[rev-vdW-DF2//r2SCAN+rVV10] SiMe3(NMe2) adsorbed on Si(111), with one F on each top Si atom, coverage 0.87 per nm², intact (remark: not checked against measurements; the gap nearly closes, so it's sensitive to the cell and method; an idealized termination): adsorption energy (negative if bound) = -0.37 eV
[RPBE//rev-vdW-DF2] SiH₃OC(CH₃)(CHC(CH₃)(O)) adsorbate on Ir(100) (remark: the same calculation in rev-vdW-DF2 missed its lab check; a lower, chelated state may have been missed): adsorption energy E_ads (negative = bound) = -0.05 eV, energy of formation from CH₄(g), H₂O(g), SiH₄(g) and H₂(g) = 6.16 eV
[optB88-vdW//rev-vdW-DF2] CH₃ adsorbed on Al/Ni-terminated NiAl(110) precovered with 2.4 dmap per nm², 1.64 nm² cell, dmap: 1-dimethylamino-2-propoxide (remark: the same calculation in rev-vdW-DF2 missed its lab check on clean surfaces; the layer rearranges into a lower form than its reference): adsorption energy E_ads (negative = bound) = -1.46 eV
[rev-vdW-DF2] MoOI₂ on (110)-oriented tetragonal MoSi₂ with a mixed Mo/Si terminating layer (remark: this method missed its lab check): adsorption energy E_ads (negative = bound) = -5.31 eV, formation energy ΔEf with respect to solid molybdenum and gaseous HI, H₂O and H₂ = -4.35 eV
[optB88-vdW//rev-vdW-DF2] Ru(PhEt)(chd) adsorbed on Ru(10-15) precovered with 5.9 CO per nm², 1.69 nm² cell, PhEt: ethylbenzene, chd: 1,3-cyclohexadiene (remark: the same calculation in rev-vdW-DF2 missed its lab check on clean surfaces; a bond is so stretched that an adsorbate may be little more than its pieces; an adsorbate's ring lies on the surface, and has nearly left its metal): adsorption energy E_ads (negative = bound) = -4.26 eV
[optB88-vdW//rev-vdW-DF2] MoO2(acac)2 adsorbed on Mo(321) precovered with 9.0 NH per nm², 1.67 nm² cell, acac: acetylacetonate (remark: the same calculation in rev-vdW-DF2 missed its lab check on clean surfaces; the layer rearranges into a higher form than its reference, and a lower one may exist; the search may have missed a lower arrangement of the layer): adsorption energy E_ads (negative = bound) = -3.88 eV
[optB88-vdW//rev-vdW-DF2] Si2H6 adsorbed on Si-terminated PtSi(011) (axes b < a < c) precovered with 5.1 F per nm², 1.58 nm² cell (remark: the same calculation in rev-vdW-DF2 missed its lab check on clean surfaces; it may split as it lands): adsorption energy E_ads (negative = bound) = -0.50 eV, change in adsorption energy relative to the clean surface (positive = weaker binding) = -0.06 eV
[RPBE//rev-vdW-DF2] CH3OH adsorbed on Rh(111) precovered with 1.9 (MeCp) per nm², 1.57 nm² cell (remark: the same calculation in rev-vdW-DF2 missed its lab check on clean surfaces): adsorption energy E_ads (negative = bound) = 0.10 eV
[RPBE//rev-vdW-DF2] AlI₃ on Al/Sc-terminated Al₃Sc(111) with preadsorbed Cp (3.0 nm⁻²), 2.03 nm² cell (remark: the same calculation in rev-vdW-DF2 missed its lab check on clean surfaces; an adsorbed state may be short-lived; may include a further rebuilding of the surface): adsorption energy E_ads (negative = bound) = 0.10 eV
[r2SCAN+rVV10] CF₃ on amorphous Al₂O₃ with 7.2 OH/nm², coverage 0.90 per nm², intact (remark: not checked against measurements; one small patch, and a learned potential made the glass; the surface is metastable, as it has a lower form): adsorption energy (negative if bound) = -0.43 eV